DFT results

| compound | symmetry | case | functional | remark | result |
|---|---|---|---|---|---|
| ScIn3S6 | R-3, no. 148 | - | DFT (PBEsol) | - | CBM effective mass 0.15 m₀ |
| Ag4CdHgBr8 | Amm2, no. 38 | - | MN15-L | - | absorption edge at α = 10 μm⁻¹ 3.472 eV; reflectance (589 nm) 13.13 %; refractive index at 589 nm 2.123; imaginary part of the refractive index at 589 nm 0.151; refractive index at 193 nm 2.214; imaginary part of the refractive index at 193 nm 0.752 |
| Ti3TaCd2C2 | P3m1, no. 156 | using the Ti3TaIn2C2 cell parameters | DFT (PBEsol) | - | density of states within about 0.2 eV of the Fermi energy 0.625 states/eV per atom; G_VRH 76.81 GPa; polycrystalline Young's modulus (Hill) 193.0 GPa; elastic stiffness coefficient c11 261.1 GPa; elastic stiffness coefficient c12 60.09 GPa; elastic stiffness coefficient c13 78.24 GPa |
| SrCaS2O8 | R-3, no. 148 | - | DFT (r2SCAN) | - | reciprocal of the direction-averaged inverse hole effective mass 2.828 m₀; G_VRH 28.74 GPa; polycrystalline Young's modulus (Hill) 74.31 GPa; elastic stiffness coefficient c11 101.5 GPa; elastic stiffness coefficient c12 50.32 GPa |
| Li2TiBr6 | P-31m, no. 162 | - | CAM-B3LYP | - | theoretical direct gap E_g,dir 5.672 eV |
| MoPtGa | Cmmm, no. 65 | - | DFT (PBEsol) | - | formation enthalpy -0.23 eV per atom |
| LaLuCu2O6 | R32, no. 155 | under an applied pressure of 4 GPa | r²SCAN-L | - | cell volume per atom 10.9 A^3/atom |
| PrFeSi | P4/nmm, no. 129 | - | PBEsol+DMFT | 4f levels left out | theoretical electronic band gap 0.00 eV |